According to GGA-PBE, the (110) surface of zinc-blende InSb [F-43m] (14.1 Å film) has a surface energy per unit area of 0.36 J m-2.
At the r²SCAN level, the (11-20) surface of ZnMgO2 [P3m1] (4.9 Å film) (remark: doubtful: it includes the strain energy of another functional's geometry) shows a surface energy per unit area of 1.38 J m-2.
According to PET-OMAD-S (machine-learned potential), the (311) surface of body-centered cubic W (5.8 Å film) has a surface energy per unit area of 3.92 J m-2. Experimentally, W (Im-3m) has a mean surface energy of 2.9 J/m² (crystal-vapor).
At the MACE-MPA-0 (machine-learned potential) level, the (010) surface of double perovskite TiLa2MgO6 (5.6 Å film) shows a surface energy per unit area of 0.97 J m-2.
At the GGA-PBE level, the (101) surface of CsMn2P2 [I4/mmm] (3.7 Å film) shows a surface energy per unit area of 0.79 J m-2.
According to r²SCAN, the (001) surface of CuAg [P4/nmm] (14.3 Å film) has a surface energy per unit area of 1.02 J m-2.
At the EAM (force field) level, the (010) surface of Ni3Pd2Co [Amm2] (7.5 Å film) shows a surface energy per unit area of 1.72 J m-2.
At the PBE+D4 level, the (010) surface of GaCa2Sb [Amm2] (6.9 Å film) (remark: doubtful: it includes the strain energy of another functional's geometry) shows a surface energy per unit area of 0.85 J m-2.